DFT results

Within PBEsol, a neutral He_{i} center in potassium hexafluoroiridate(IV) (space group P-3m1, #164) (calculated in a cell of 27 atoms) is found to have a density of states within about 0.4 eV of the Fermi level of 0.545 states/eV per atom, a spin polarisation near the Fermi level of -59.14 %, a net spin moment of the cell of 3 μB and a largest spin moment on one atom of 0.580 μB.

Within MACE-MPA-0 (machine-learned potential), Sc2Cu2Bi(101) (space group P4/mbm, #127) (film thickness 10.0 Å) is found to have a surface energy of 1.03 J/m2.